DFT results

Q: What does GGA-PBEsol give for rhombohedral In₂CS (space group R3m) (+2% biaxial strain parallel to (0001), zero out-of-plane strain)?
A: The average distance from each atom to its closest neighbor is 2.291 Å, the minimum first-shell coordination distance d_min of C is 2.163 Å and the longest C–X distance (X = first-shell neighbor) is 2.270 Å.

Task: estimate the GGA-PBEsol result for tetragonal NaCuO (space group I4/mmm) (+2% biaxial strain parallel to (001), zero out-of-plane strain).
Answer: average distance from each atom to its closest neighbor 2.011 Å, minimum first-shell coordination distance d_min of Na 2.365 Å and longest Na–X distance (X = first-shell neighbor) 2.428 Å

Task: estimate the GGA-PBE result for orthorhombic VW (space group Cmmm) (-4.5% biaxial strain parallel to (001), zero out-of-plane strain).
Answer: average distance from each atom to its closest neighbor 2.589 Å, minimum first-shell coordination distance d_min of W 2.589 Å and longest W–X distance (X = first-shell neighbor) 2.607 Å

Q: What does LDA give for tetragonal TiNiCu (space group I4mm) (+2% [110] uniaxial strain, lateral dimensions fixed)?
A: The average distance from each atom to its closest neighbor is 2.493 Å, the minimum first-shell coordination distance d_min of Cu is 2.512 Å and the longest Cu–X distance (X = first-shell neighbor) is 2.589 Å.

Q: What does r²SCAN give for orthorhombic KBiHf₂O₆ (space group Pmm2) (+3% [010] uniaxial strain, lateral dimensions fixed)?
A: The average distance from each atom to its closest neighbor is 2.157 Å, the minimum first-shell coordination distance d_min of Hf is 1.994 Å and the longest Hf–X distance (X = first-shell neighbor) is 2.246 Å.

Task: estimate the GGA-PBE result for a sheet of AlIn4GaTe6.
Answer: average distance from each atom to its closest neighbor 2.716 Å, vertical distance between the top and bottom atoms 5.387 Å, cell length a 7.455 Å and average of the 3 shortest interatomic distances from the Te site 2.826 Å

Task: estimate the GGA-PBE result for tetragonal WPdSi (space group I4mm) (using the WGeSi cell parameters).
Answer: average distance from each atom to its closest neighbor 2.611 Å and average of the 10 shortest interatomic distances from the Pd site 2.695 Å

Q: What does GGA-PBEsol give for trigonal SbAlAs₂ (space group P3m1) (using the GaAlAs₂ cell parameters)?
A: The average distance from each atom to its closest neighbor is 2.637 Å and the average of the 4 shortest interatomic distances from the Sb site is 2.849 Å.

Q: What does r²SCAN give for hexagonal HfRu₃AlN₃ (space group P-6m2) (using the HfTi₃AlN₃ cell parameters)?
A: The average distance from each atom to its closest neighbor is 2.170 Å and the mean distance between the Ru site and its first-shell neighbors is 2.162 Å.

Task: estimate the GGA-PBEsol result for MnTi₂O₄ spinel (+1.5% [110] uniaxial strain, lateral dimensions fixed).
Answer: average distance from each atom to its closest neighbor 2.004 Å, minimum first-shell coordination distance d_min of Mn 1.988 Å and longest Mn–X distance (X = first-shell neighbor) 1.989 Å

Task: estimate the GGA-PBEsol result for orthorhombic platinum silicide (space group Pnma) (-4.5% biaxial strain parallel to (001), zero out-of-plane strain).
Answer: average distance from each atom to its closest neighbor 2.384 Å, minimum first-shell coordination distance d_min of Si 2.384 Å and longest Si–X distance (X = first-shell neighbor) 2.681 Å

Q: What does GGA-PBEsol give for tetragonal BST50 (BaSrTi₂O₆) (space group I4mm) (+2% biaxial strain parallel to (100), zero out-of-plane strain)?
A: The average distance from each atom to its closest neighbor is 2.079 Å, the minimum first-shell coordination distance d_min of Ti is 1.834 Å and the longest Ti–X distance (X = first-shell neighbor) is 2.229 Å.

Q: What does GGA-PBE give for tetragonal Ba₂TiRuO₆ (space group P4/mmm) (+1.5% biaxial strain parallel to (100), zero out-of-plane strain)?
A: The average distance from each atom to its closest neighbor is 2.189 Å, the minimum first-shell coordination distance d_min of Ti is 2.009 Å and the longest Ti–X distance (X = first-shell neighbor) is 2.040 Å.

Q: What does GGA-PBE give for trigonal InSc₂N₃ (space group P-3m1) (using the YSc₂N₃ cell parameters)?
A: The average distance from each atom to its closest neighbor is 2.305 Å and the average of the 6 shortest interatomic distances from the In site is 2.371 Å.

Task: estimate the GGA-PBEsol result for a 2D form of W₂Se₃S (+0.5% in-plane biaxial strain).
Answer: average distance from each atom to its closest neighbor 2.463 Å, vertical distance between the top and bottom atoms 3.386 Å, minimum first-shell coordination distance d_min of S 2.399 Å and longest S–X distance (X = first-shell neighbor) 2.406 Å

Q: What does PBE+D3(BJ) give for InGaSe2Te (space group R3m) (on the lattice of AsGaSe2Te)?
A: The average distance from each atom to its closest neighbor is 2.693 Å and the average of the 6 shortest interatomic distances from the In site is 2.768 Å.

Q: What does GGA-PBEsol give for hexagonal Li₄CuAsF₃ (space group P6/mmm) (strained +1.2% in shear between [0001] and [11-20])?
A: The average distance from each atom to its closest neighbor is 1.985 Å, the minimum first-shell coordination distance d_min of Li is 1.848 Å and the longest Li–X distance (X = first-shell neighbor) is 1.856 Å.

Task: estimate the GGA-PBE result for chalcopyrite MgSiN2 (space group I-42d) (-2.25% uniaxial strain along [110], other dimensions held).
Answer: average distance from each atom to its closest neighbor 1.833 Å, minimum first-shell coordination distance d_min of N 1.751 Å and longest N–X distance (X = first-shell neighbor) 1.755 Å

Task: estimate the r²SCAN result for orthorhombic Sn₃Si₃C₂Ge₄ (space group Pmm2) (+2% biaxial strain parallel to (100), zero out-of-plane strain).
Answer: average distance from each atom to its closest neighbor 2.335 Å, minimum first-shell coordination distance d_min of Ge 2.386 Å and longest Ge–X distance (X = first-shell neighbor) 2.611 Å

Q: What does GGA-PBEsol give for a sheet of VSn2S6 (-1% biaxial strain in its plane)?
A: The average distance from each atom to its closest neighbor is 2.448 Å, the vertical distance between the top and bottom atoms is 3.040 Å, the minimum first-shell coordination distance d_min of Sn is 2.527 Å and the longest Sn–X distance (X = first-shell neighbor) is 2.586 Å.

Task: estimate the r²SCAN result for Nb3AlC2 (space group P63/mmc) (+2% biaxial strain in the (0001) plane, other dimensions held).
Answer: average distance from each atom to its closest neighbor 2.329 Å, minimum first-shell coordination distance d_min of C 2.200 Å and longest C–X distance (X = first-shell neighbor) 2.263 Å

Q: What does GGA-PBE give for a sheet of ZrS2?
A: The average distance from each atom to its closest neighbor is 2.574 Å, the vertical distance between the top and bottom atoms is 2.897 Å, the cell length a is 3.685 Å and the average of the 6 shortest interatomic distances from the Zr site is 2.574 Å.

Task: estimate the GGA-PBE result for hexagonal MnFeAs (space group P-62m) (-0.75% equibiaxial strain in (10-10)) (remark: doubtful: the result may have an error that comes from the set-up or the analysis).
Answer: average distance from each atom to its closest neighbor 2.418 Å

Task: estimate the GGA-PBEsol result for a 2D form of TiSnSe₄ (+1.6% in-plane biaxial strain).
Answer: average distance from each atom to its closest neighbor 2.594 Å, vertical distance between the top and bottom atoms 3.099 Å, minimum first-shell coordination distance d_min of Sn 2.700 Å and longest Sn–X distance (X = first-shell neighbor) 2.755 Å